Simulation summary

Crystal, Symmetry, System, Functional, Remark, Result
uncovered monoclinic HfO₂(-111), -, "reaction MoCl5 → MoCl4* + Cl* (dissociative adsorption), 1.31 nm² supercell", r²SCAN+rVV10, -, "q_B(reacting Hf, TS) 2.69 e; q_B(reacting O, TS) -1.03 e; q_B(reacting Mo, TS) 2.23 e; q_B(reacting Cl, TS) -0.68 e"
"amorphous multicomponent oxide with In, Ga and Zn cations in a mole ratio of 1:1:4", -, "O atom (bonded to 1 In, 1 Ga and 2 Zn; 3.19 Å from the defect) at an O vacancy holding one H (charge +1; as H on metal; the missing O was bonded to 1 Ga and 2 Zn; nearest metals Ga at 1.7 Å, Zn at 1.9 Å, Zn at 2.9 Å, Ga at 3.4 Å and Zn at 3.4 Å)", LAK on r²SCAN geometries, such values missed their lab check; a learned potential made the glass, C_Q (e²qQ/h) of ¹⁷O -2.73 MHz
amorphous In-Ga-O with In:Ga = 1:2, -, "O atom (bonded to 1 In and 2 Ga; 2.29 Å from the defect) at an O vacancy (charge 0; the missing O was bonded to 1 In and 3 Ga; nearest metals In at 1.8 Å, Ga at 1.9 Å, Ga at 2.3 Å, Ga at 2.3 Å and Ga at 3.2 Å)", r2SCAN meta-GGA, not checked against measurements; a learned potential made the glass; with the core hole its sign may differ, "initial-state contribution to the O 1s binding energy shift from the average over O atoms in the defect-free film 0.86 eV; ΔE_B(O 1s, initial state) with respect to the same site in the defect-free cell 0.45 eV"
the gas-phase reaction Ti(C5Me5)Cl3 → Ti(C5Me5)Cl2 + Cl, -, -, ωB97M(2)//PBE0-D3(BJ), -, "bond dissociation enthalpy, ΔH_298 383.2 kJ/mol"
bare monoclinic HfO2(-111), -, "reaction Hf(CH3COO)3* + CH3COOH(g) → Hf(CH3COO)4* + H* (on O) at a top Hf atom (originally bonded to 6 O), 1.31 nm² cell", ωB97M-V//r²SCAN+rVV10, not checked against measurements; a state may be metastable; crowded by its periodic images; the last uptake includes an O atom's return to its site, reaction energy of the ligand's uptake -0.46 eV
yttrium- and scandium-doped Pca2_1 HfO₂ with the two dopants on 3.12% and 3.12% of the cation sites respectively and 1.56% of the O sites vacant for charge compensation, -, "zero external stress, one special quasi-random Hf₃₀YScO₆₃ cell, domain-wall-free switching with interchange of the spacer and polar layers", GGA-PBEsol, the same calculation in r2SCAN+rVV10 missed its lab check; another path to the same state is lower; real films switch at far lower fields, "ideal coercive field from the steepest point of the switching energy profile, forward 17.4 MV/cm; intrinsic coercive field for backward switching, from the steepest slope of the energy path 14.3 MV/cm"
Ag, -, Ta at a substitutional site (Ta_Ag), RPBE, -, on-site magnetic moment of the solute 0.0 Bohr magnetons; ΔM_tot (defective minus pristine cell) 0.0 Bohr magnetons
gaseous Mo(C4H6)(CO)3, -, name: (butadiene)tricarbonylmolybdenum, ωB97M-V//ωB97X-D3(BJ), not checked against measurements, vertical ionization energy 7.54 eV; IE_ad 7.18 eV; electron affinity (vertical) 1.27 eV; EA_adiab 1.59 eV; VDE of the anion 1.90 eV
rock-salt LaSb, Fm-3m, r2SCAN structure, r²SCAN + spin-orbit coupling, "without dispersion, so weakly bound layers or chains may lie too far apart; its Fermi surface is small, so slight doping could change this greatly", Fermi velocity averaged over the Fermi surface 4.72 ×10⁵ m/s
O2 on Se's site in free-standing monolayer 1T-ZrSe2, -, -, rev-vdW-DF2, "depends on the cell's size; the same atoms are lower as another defect; a lower bound, as the guest's own compounds aren't counted; not checked against measurements", "defect formation energy in the neutral charge state, Zr-rich limit, O₂ gas as the O reservoir -6.76 eV; defect formation energy in the neutral charge state, Se-rich limit, O₂ gas as the O reservoir -4.82 eV"
rhombohedral YOF, -, Y-site Ta (Ta_Y), r²SCAN with HSE06 band edges, the carriers may be the host's own; a charge may not be stable; a further charge may be stable, lowest stable defect charge state -3 e
zincblende GaN with 4.17% Lu cation substitution, -, "stress-free, Ga₄₆Lu₂N₄₈ SQS supercell, one configuration", r²SCAN+rVV10, not checked against measurements, a-axis length 4.515 Å